Calculated properties

According to r²SCAN+rVV10, a gain peak (mostly the O-H stretch of OH bonded to two Hf) in the infrared difference spectrum (after less before, reacting groups only, field normal to the surface, 20 cm-1 line width) of the step O-H* + O-HfCl3* → (O)2HfCl2* + HCl (earlier: HfCl4 binds at O-H and loses Cl as HCl) on amorphous HfO₂ with 6.7 OH/nm² (1.2 nm² supercell) (remark: not checked against measurements; one small patch, and a learned potential made the glass; the product may have lower forms) has a gain in integrated IR intensity per cell, taken as that of one line of matching height of 20 km/mol. According to r²SCAN+rVV10, a gain peak (mostly the O-H stretch of hydrogen-bonded OH bonded to Si) in the infrared difference spectrum (after less before, reacting groups only, field normal to the surface, 20 cm-1 line width) of the step O-H* + SiMe3(NC4H8) → O-SiMe2(NC4H8)* + CH4 on α-cristobalite SiO₂(101) with a single-silanol density of 4.9 nm⁻² (1.6 nm² supercell) (remark: not checked against measurements; the product may have lower forms) has a gain in integrated IR intensity per cell, taken as that of one line of matching height of 1200 km/mol.